Calculated properties

[SCAN+rVV10] Mg2NH [Fd-3m]: ΔHf = -0.70 eV/atom
[LDA] NbMo2CrN4 [P3m1]: average DOS within approximately ±0.4 eV of the Fermi level = 0.522 states/eV per atom
[HSE06] Sr2FeTaO6 [P21/c] (remark: not the ground state): minimum interatomic distance = 1.978 Å
[r2SCAN] LaRhSi2 [Cmcm], (001) surface, 4.2 Å film: average DOS within approximately ±0.2 eV of the Fermi level = 0.785 states/eV per atom
[PBEsol+DMFT] intermetallic MnPtNi2 [P4/mmm]: largest lasting magnetic moment of any d shell in the paramagnetic regime = 3.683 μ_B, max. d-shell μ_inst = 3.824 μ_B
[PBEsol] Heusler HoAu2In: net magnetic moment μ = 0.89 Bohr magnetons per atom
[r2SCAN+rVV10+SOC] NbW3Se6Te2 [Pm], tantalum substituting for tungsten (site 1 of 3), 1 out of 6: average DOS within approximately ±0.4 eV of the Fermi level = 0.399 states/eV per atom
[MS-B86bl] Ba2PdSn3 [Fmmm], neutral Pd vacancy, 24-atom cell: average DOS within approximately ±0.4 eV of the Fermi level = 0.570 states/eV per atom
[HSE06] YLuAu6 [Pmm2]: average DOS within approximately ±0.4 eV of the Fermi level = 0.312 states/eV per atom, G_VRH = 33.59 GPa, Hill-averaged Young's modulus = 91.66 GPa, maximum zone-centre vibrational frequency of the computational cell = 165.9 cm^-1, energy of mixing ΔE_mix (reference states: YAu3 and LuAu3, both in space group Pmmn) = 1.414 meV atom⁻¹, Poisson's ratio νH in the Hill approximation = 0.365
[HSE06] GaGe2Sb [I-42d], neutral lithium interstitial, 32-atom supercell, elemental reference states (remark: doubtful: it includes the strain energy of another functional's geometry): defect formation energy = 0.16 eV
[PBEsol] intermetallic Rh8Co [I4/mmm], (001)-oriented surface, thickness t = 5.6 Å (remark: not the ground state; doubtful): average DOS within approximately ±0.2 eV of the Fermi level = 1.593 states/eV per atom
[HSE06] sodium barium iridium hydride (NaBaIrH6) [F-43m], neutral vacant barium site, supercell of 72 atoms (remark: doubtful: the run may have ended in a false, metastable or unconverged electronic or spin state): computed widest DOS gap near the Fermi level EF = 2.421 eV, computed highest occupied to lowest unoccupied eigenvalue gap = 1.572 eV, maximum site-projected spin moment = 0.162 μ_B
[HSE06] intermetallic Ca3Cu7Zn2 [C2/m]: average DOS within approximately ±0.4 eV of the Fermi level = 0.381 states/eV per atom
[r2SCAN+SOC] Pd8SbSe2 [C2/m], (100)-oriented surface, thickness t = 20.9 Å (remark: doubtful: it includes the strain energy of another functional's geometry): surface energy = 0.59 J/m^2
[r2SCAN] scandium indium aluminum nitride (Sc2In3AlN6) [Pmm2], neutral vacant scandium site (site 2 of 2), supercell of 48 atoms: mean radial displacement of the defect's first coordination shell (positive outward) = 0.112 Å, largest displacement magnitude among host-lattice atoms = 0.161 Å
[r2SCAN] Heusler Co2MnGa [Fm-3m], Si substituting for Mn, 1 in 8: lattice constant a = 5.678 Å, mean dopant-site bond length (CN = 8) = 2.387 Å, relative change in volume per atom = 0.007 %
[PBEsol] TaTi3Si2Ge2 [Pmm2], neutral vacant silicon site (site 2 of 2), supercell of 32 atoms: average DOS within approximately ±0.4 eV of the Fermi level = 0.664 states/eV per atom
[PET-OMat-S (machine-learned potential)] Cd2Zn6SeS5Te2 [Cm]: G_VRH = 23.74 GPa, Hill-averaged Young's modulus = 62.09 GPa, maximum zone-centre vibrational frequency of the computational cell = 281.7 cm^-1, energy of mixing ΔE_mix (reference states: CdZn3Se3Te and CdZn3S3Te, both in space group Imm2) = 0.654 meV atom⁻¹, Poisson's ratio νH in the Hill approximation = 0.307, polycrystalline longitudinal sound velocity = 4.243 km/s
[HSE06] Li5NBr2 [Immm], (010)-oriented surface, thickness t = 14.9 Å: computed lowest direct bandgap = 2.209 eV
[MS-PBEl] IrNi2Pd3 [Amm2] (remark: doubtful: it includes the strain energy of another functional's geometry): energy of mixing ΔE_mix (reference states: IrNi5 and IrPd5, both in space group Amm2) = -24.21 meV atom⁻¹
[HISS] lead cadmium tin telluride (Pb2CdSnTe4) [R3m]: computed band gap = 0.60 eV
[WC] lithium silver bromide (LiAg3Br4) [I-42m], neutral vacant silver site (site 2 of 2), 32-atom supercell, elemental reference states (remark: doubtful: it includes the strain energy of another functional's geometry): defect formation energy = 0.84 eV
[r2SCAN] H6AlO4I [C2/c], Sn substituting for Al, 1 in 4: net spin magnetization integrated over the cell = 1 μ_B, maximum site-projected spin moment = 0.239 μ_B
[BEEF-vdW] intermetallic Zr2Ni7 [C2/m], (001)-oriented surface, thickness t = 17.9 Å (remark: doubtful: it includes the strain energy of another functional's geometry): surface energy = 2.18 J/m^2
[PBEsol] α-dimagnesium tricarbide, (100)-oriented surface, thickness t = 13.2 Å: ionization energy = 4.83 eV
[PBEsol] strontium silver gallium germanide (Sr2AgGa3Ge4) [P-4m2], neutral silver-on-gallium antisite (5-fold site), supercell of 30 atoms: average DOS within approximately ±0.4 eV of the Fermi level = 0.329 states/eV per atom
[r2SCAN] CaBiO2I [Cmcm], (110)-oriented surface, thickness t = 10.5 Å: CBM depth below vacuum = 2.01 eV
[r2SCAN] AgAl3 [P4/nmm], (110) surface, 6.1 Å film: average DOS within approximately ±0.2 eV of the Fermi level = 0.406 states/eV per atom
[mBJ] CaAg2SiS4 [I222]: harmonic average of the effective mass of holes over crystal directions = 0.481 m₀, optical transition energy (median) = 6.863 eV
[rVV10] niobium subcarbide (Nb2C) [P-3m1]: average DOS within approximately ±0.4 eV of the Fermi level = 0.522 states/eV per atom
[PBEsol] Ti5Hf2C2N5 [C2/m], neutral hafnium-on-titanium antisite (site 1 of 3), 42-atom supercell, elemental reference states: defect formation energy = 0.05 eV
[r2SCAN] palladium tantalum fluoride (PdTaF6) [C2/m]: average DOS within approximately ±0.2 eV of the Fermi level = 0.584 states/eV per atom